DFT results

## monoclinic zirconium(IV) oxide (P21/c), Al dopant on a Zr site, charge 0, spin 1/2, about C1 symmetry, nucleus: Zr with 7 O at 2.05 to 2.32 Å, 2.32 Å from the atom with the most spin
PBEsol on HSE06 geometries results
remark: a lower, rearranged state exists
quadrupole coupling eQVzz/h of ⁹¹Zr: -34.6 MHz
net spin on the atom (in its Voronoi cell): -0.011 electrons

## HfZrO4 (Pc), Al on Zr's site next to a vacancy of O, polar orthorhombic phase, Hf and Zr in alternate (001) planes, charge +2, spin 1/2, on the O site with 2 Hf and 2 Zr at a mean 2.19 Å, about C1 symmetry, nucleus: Zr with 7 O at 2.04 to 2.29 Å, 3.69 Å from the atom with the most spin
DD-PBE0 on HSE06 geometries results
quadrupole coupling eQVzz/h of ⁹¹Zr: -20.7 MHz
net spin on the atom (in its Voronoi cell): -0.001 electrons